Calculated properties

With r2SCAN+rVV10, we obtain for a free-standing (011) slab of monoclinic (P21/c) HfO₂ with 8 cation layers (2 × (O → 2 F) per face per cell, cell area 37 Å²) (remark: not checked against measurements; the k-mesh can miss a band edge) a mean ionization potential (IP) of the top and bottom surfaces of 9.77 eV, an EA (average of both surfaces) of 5.08 eV and a computed energy gap (counting any surface states) of 4.70 eV.

Calculations on SiClI* → SiI* + Cl* on the Si-terminated Mo₃Si(110) surface with RPBE//rev-vdW-DF2 yield a transition-state energy relative to the adsorbed reactant of 0.53 eV.

Calculations on a 3-atom Ru cluster on Si(100)-(2×1):F with one F on each dimer atom (lowest-energy motif found, surface reactions not excluded) with r2SCAN+rVV10 (remark: this method missed its lab check; an atom lies within the surface; it reacts with the surface, and a lower structure may well be missing) yield a cluster binding energy per atom vs. separated adatoms on the surface (positive = bound) of 0.60 eV, an E_form per atom (vs. bulk metal) of 1.09 eV and a mean adsorption energy per atom relative to free atoms (positive = exothermic) of 5.58 eV.

Calculations on the reaction [C6H14Si]H* + RuO4 → [C6H14Si]ORuO2(OH)* at a full inhibitor layer of butyl(dimethylamino)dimethylsilane (bound by SiMe2(nBu)(NMe2) + H* → SiC6H15* + C2H7N; 0.7 per nm²) on methylated amorphous SiO2 (a model of SiOCH), with 2.8 Si-CH3 and 1.4 OH per nm² (1.45 nm² cell, gas at 10 Pa) with transition-state theory on HSE06-D3(BJ)//r2SCAN+rVV10 (remark: not checked against measurements; its electronic state is in doubt; one patch of a glass that a learned potential made; the slab may have a lower form; with estimated vibrations) yield a log₁₀ of the net reaction rate per surface site (s⁻¹) at 150 °C, side reactions ignored of -4.4, a log₁₀ of the net reaction rate per surface site (s⁻¹) at 250 °C, side reactions ignored of -3.3 and a log₁₀ of the net reaction rate per surface site (s⁻¹) at 350 °C, side reactions ignored of -2.6.

With rev-vdW-DF2, we obtain for the surface dissociation step AlH₂(CH₂CHCH₂)* + * → AlH(CH₂CHCH₂)* + H* on Al/Ir-terminated IrAl(110) (remark: this method missed its lab check) a transition-state energy referenced to the vapour-phase reactant of -3.60 eV.

Calculations on interstitial H next to interstitial O in 4H-SiC (P63mc) (4H polytype, charge +1, on the C site with 4 Si at 1.88 to 1.90 Å, atom: O with 1 C at 1.42 Å and 2 Si at 1.75 Å, part of the defect) with r2SCAN ΔSCF (remark: such values missed their lab check) yield an O 1s XPS chemical shift vs. O on the C site (q = +2) of -0.17 eV, an O 1s BE shift due to initial-state effects, relative to the O-on-C defect at q = +2 of -1.08 eV and a core-hole screening contribution to the O 1s binding-energy shift with respect to substitutional O_C with charge +2 of 0.91 eV.

Calculations on gaseous Ru(cod)(CO)3 (name: tricarbonyl(1,5-cyclooctadiene)ruthenium) with ωB97M-V without VV10//ωB97X-D3(BJ) (remark: not checked against measurements) yield a mean electronic polarisability at zero frequency of 24.9 Å³.

With r2SCAN+rVV10, we obtain for one HCl molecule in organosilicate glass (SiCOH) with CH3/Si = 2/3 (Si₂₇C₁₈O₄₅H₅₄ model) (most favorable site in one cell, center to nearest glass atom 2.73 Å before insertion, shortest contact after insertion 1.92 Å for H–O, no thermal motion) (remark: the glass is a bond-switching model) a net charge of the molecule from Bader analysis of 0.00 e, an intramolecular bond distance of 1.300 Å, a greatest distance moved by any atom of the glass of 0.23 Å and a ΔE_strain of the amorphous host of 0.03 eV.

With RPBE//rev-vdW-DF2, we obtain for the reaction PtF6(g) + 3 SiH3CH3(g) → PtSi(s) + 2 SiF3CH3(g) + 9/2 H2(g) + CH3(g) (remark: this method missed its lab check, putting depositions too far uphill) a ΔE_elec of reaction of -15.21 eV, a ΔG_rxn (200 °C, each gas at 1 bar) of -17.24 eV, a ΔG_rxn (300 °C, each gas at 1 bar) of -17.62 eV and a ΔG_rxn (400 °C, each gas at 1 bar) of -18.01 eV.

With r2SCAN+rVV10, we obtain for the reaction CF3C2H4SH → C3H4F3S* + H* (by C-H scission, with the H going to the surface's N) on clean TiN(100) (surface cell area 1.16 nm²) a QTAIM charge of the reacting Ti atom at the transition state of 1.84 e, a QTAIM charge of the reacting N atom at the transition state of -1.74 e, a QTAIM charge of the reacting C atom at the transition state of -0.20 e and a QTAIM charge of the reacting H atom at the transition state of 0.35 e.

Calculations on polar orthorhombic (Pca21) Hf0.75Zr0.25O2 with uncompensated vacancies on 1.56% of the O sites (stress-free, one quasi-random Hf24Zr8O63 cell) with r2SCAN+rVV10 (remark: not checked against measurements) yield a mean static k value at fixed strain of 21.9, a mean electronic dielectric constant of 5.00, an ε11^S (static, a = long axis) of 19.4, an εb at fixed strain (static) of 23.7 and a static dielectric tensor component ε33 at fixed strain, with 3 along the polar axis c of 22.7.

With HSE06, we obtain for Li at an interstitial site (Liᵢ) in cubic dysprosium oxide (remark: a lower state may be missing; the carriers may be the host's own; this method missed its lab check on levels) a ZPL position for hole capture by a center of charge 0 of 5.00 eV, a relaxation energy E_rel (hole capture, initial charge 0) of 1.18 eV, a mean phonon energy of the q → q + 1 hole-capture transition with q = 0 of 47 meV, a lower bound on the Huang–Rhys factor S for hole capture in charge state 0 of 25.1, a classical hole capture barrier (q = 0) of 3.07 eV and a luminescence band maximum for radiative capture of a hole by the defect with charge 0 of 3.81 eV.